Simulation summary

Formula, System, Functional, Remark, Quadrupole coupling C_Q of ¹⁷O [MHz]
low-density a-InGaZnO4 (ρ = 5.53 g/cm³), "O atom (bonded to 1 In, 1 Ga and 2 Zn at 1.86 to 2.31 Å), undefected host, quenched structure no. 2", LAK on r²SCAN geometries, such values missed their lab check; a learned potential made the glass, 3.41